near-interface Ga_Hf in an a-HfO2/a-In3GaZn2O8 stack, 2.0 Å into the amorphous HfO2 from interface 2, at a site bonded to 7 O / HSE06 hybrid DFT (remark: one site in one model; a metastable level; this method missed its lab check) / 0/-1 CTL referenced to the VBM of amorphous In3GaZn2O8 0.82 eV / energy from the 0/-1 transition level up to the amorphous In3GaZn2O8 CBM 1.44 eV / 0/-1 CTL referenced to the VBM of amorphous HfO2 0.77 eV / energy from the 0/-1 transition level up to the amorphous HfO2 CBM 4.79 eV